crystal, theory, interface spacing [angstrom]
Sb(0001) on BeAl2O4(101) (olivine structure), r²SCAN+rVV10, 2.18